DFT results

crystal, space group, method, result
intermetallic MnFe₂Al₃, "Cmmm, No. 65", PBEsol+DMFT, largest lasting moment of a d shell in the paramagnet 2.439 μB; largest instantaneous moment of a d shell 2.824 μB
intermetallic Hf₄ZrNi₅, "P4/mmm, No. 123", PBEsol+DMFT, largest lasting moment of a d shell in the paramagnet 0.092 μB; largest instantaneous moment of a d shell 1.056 μB; mass enhancement of the quasiparticles 1.164